When D022 hafnium trialuminide is calculated with r2SCAN+rVV10, from the Fermi surface, the mean free-carrier plasma frequency ωpl is 5.05 eV.
When CsRbSn4 [F-43m] is calculated with DFT-r2SCAN, the density is 5.68 g cm⁻³, the energy relative to competing phases is 162 meV per atom, the cohesive energy of the solid is 2.54 eV/atom and the DOS at EF is 0.56 per eV per atom.
When Ti₃MgN₄ [Pm3̄m] is calculated with DFT-r2SCAN, the density is 4.90 g cm⁻³, the cohesive energy of the solid is 6.13 eV/atom and the DOS at EF is 0.241 per eV per atom.
When NbLi₃OCl₅ [P2/m] is calculated with r2SCAN+rVV10, the average volume per atom is 18 A^3/atom.